First-principles data

Q: What does PET-OMat-S (machine-learned potential) give for MnFe2Pd4Ni5 (Pmm2) (+2% biaxial strain in (001), no Poisson relaxation)?
A: The energy difference ΔE with respect to the unstrained lattice is 10.54 meV per atom and the mean in-plane stress (negative in compression) is 6.363 GPa.

Task: estimate the MACE-MPA-0+D3(BJ) (machine-learned potential) result for ordered Cd0.5Zn0.5Te (Cm) (biaxially strained by -1.5% in the (001) plane).
Answer: energy difference ΔE with respect to the unstrained lattice 2.641 meV per atom and mean in-plane stress (negative in compression) -0.900 GPa